Calculated properties

compound, space group, theory, result
C6H4BrCu2N5, "Cc, monoclinic", r²SCAN+rVV10, first-neighbor distance r(C–H) 1.08 Å; closest N–N contact distance 1.32 Å; first-neighbor distance r(C–N) 1.34 Å; closest C–C contact distance 1.38 Å; first-neighbor distance r(Cu–N) 1.89 Å; first-neighbor distance r(Cu–Br) 2.54 Å
Mn2V3O8, "C2/m, monoclinic", r²SCAN+U, first-neighbor distance r(V–O) 1.84 Å; first-neighbor distance r(Mn–O) 2.09 Å